| Crystal | Symmetry | Functional | Remark | Magnetic moment per atom [Bohr magnetons per atom] |
|---|---|---|---|---|
| LaTiAs2 | P21/m | r2SCAN+rVV10 | the magnetic order is undecided | 0.21 |
| hexagonal Ni$_{2}$TaSi | P6$_{3}$/mmc, hexagonal | DFT-r2SCAN | - | 0.00 |
| orthorhombic Ba$_{3}$ScInN$_{4}$ | Pnna, orthorhombic | DFT-r2SCAN | - | 0.00 |
| orthorhombic Mg$_{3}$O$_{2}$S | Pmmn, orthorhombic | r2SCAN+rVV10 | - | 0.00 |
| orthorhombic WMo | Cmmm, orthorhombic | DFT-r2SCAN | - | 0.00 |
| orthorhombic MnRuO$_{3}$(SO$_{4}$) | Cmc2$_{1}$, orthorhombic | r2SCAN+U+rVV10 | the magnetic order is undecided | 0.30 |
| orthorhombic Mn$_{5}$Pd$_{3}$ | Cmmm, orthorhombic | DFT-r2SCAN | - | 0.38 |
| tetragonal MnCoIr$_{2}$ | P4/mmm, tetragonal | DFT-r2SCAN | - | 0.49 |
| hexagonal Er$_{3}$NiAl$_{3}$Ge$_{2}$ | P$\bar{6}$2m, hexagonal | DFT-r2SCAN | 4f moments left out | 0.00 |
| orthorhombic RbPbCl$_{3}$ | Cmcm, orthorhombic | r2SCAN+rVV10 | - | 0.00 |
| Fe2PdS4 | P2/c | r2SCAN+rVV10 | - | 0.00 |
| orthorhombic YScMnNiIr | Pbcm, orthorhombic | DFT-r2SCAN | - | 0.00 |
| orthorhombic HfP$_{2}$S$_{6}$ | Fdd2, orthorhombic | DFT-r2SCAN | - | 0.00 |
| tetragonal FeCrF$_{7}$ | I4/m, tetragonal | r2SCAN+U+rVV10 | - | 0.00 |
| monoclinic NiGa$_{2}$Sb$_{3}$ | P2$_{1}$, monoclinic | r2SCAN+rVV10 | - | 0.00 |
| K1 Po2 Zn2 | No. 1 | DFT-r2SCAN | - | 0.00 |
| cubic Mn$_{3}$IrB | Pm$\bar{3}$m, cubic | DFT-r2SCAN | - | 0.00 |
| tetragonal VZnC | P4/mmm, tetragonal | DFT-r2SCAN | - | 0.00 |
| GeSbAsSe5 | R3m | r2SCAN+rVV10 | - | 0.00 |
| orthorhombic Y$_{2}$Ge | Pnnm, orthorhombic | DFT-r2SCAN | the magnetic order is undecided | 0.38 |
| rhombohedral Ba$_{4}$ZrIr$_{2}$O$_{12}$ | R$\bar{3}$m, rhombohedral | DFT-r2SCAN | the magnetic order is undecided | 0.00 |
| rutile HfO$_{2}$ | - | DFT-r2SCAN | - | 0.00 |
| tetragonal YFe$_{8}$Al$_{4}$ | I4/mmm, tetragonal | DFT-r2SCAN | - | 1.46 |
| Pt2IrO6 | Pmn21 | DFT-r2SCAN | the magnetic order is undecided | 0.08 |